Simulation summary

At the r2SCAN with HSE06 band edges level, Rh on Al's site in GaAl3P4 (space group P-43m) (an ordered alloy, with the pure elements as reservoirs) (remark: not checked against measurements) shows a formation energy with Fermi level in mid gap of 2.46 eV and a most stable charge with Fermi level in mid gap of 0.00 e.